DFT results

gaseous Ta(SiMe3)Cl4⁻, doublet, anion of: tetrachloro(trimethylsilyl)tantalum by ωB97X-D3(BJ) -> widest Cl–Ta–Si angle 106 degrees
quartz (silica) (space group No. 154), interstitial C atom, spin-1/2 center with charge +1 and roughly C1 symmetry by HSE06 hybrid DFT (remark: a lower, rearranged state exists) -> N↑ − N↓ summed over all C atoms 0.22 electrons, N↑ − N↓ summed over all O atoms 0.58 electrons, N↑ − N↓ summed over all Si atoms 0.20 electrons
a-Al2O3 (7.2 F/nm²), surface F atom (bonded to Al, and to Hf of the adsorbate; 0.2 Å below the adsorbate-free surface's top heavy atom) beside intact adsorbed HfCl4, areal coverage of 0.90 per square nanometer by PBEsol ΔSCF on r²SCAN+rVV10 geometries (remark: its lab check passed, but had no case like this; one small patch, and a learned potential made the glass; the surface is metastable, as it has a lower form; at best metastable, as a reacted form is lower) -> E_B(F 1s) (adsorbate-free surface E_vac = 0, calibrated to one experimental line) 692.49 eV
amorphous multicomponent oxide with In, Ga and Zn cations in a mole ratio of 1:3:2, O atom (neighbours Ga at 1.83 Å (which has 4 O), In at 2.16 Å (5 O), In at 2.30 Å (5 O), In at 2.55 Å (4 O); 2.75 Å from the defect) at an O vacancy holding one H (charge -1; as H on metal; the missing O was bonded to 2 In, 1 Ga and 1 Zn; nearest metals Ga at 1.8 Å, In at 1.9 Å, Zn at 2.6 Å, In at 3.0 Å and Ga at 3.6 Å) by r2SCAN meta-GGA (remark: such values missed their lab check; a learned potential made the glass; it may ionize in a larger cell; metals trap two of the electrons, and in HSE06 such forms are almost never as stable as charge +1) -> ¹⁷O QCC (C_Q) -2.74 MHz, quadrupole asymmetry parameter η 0.60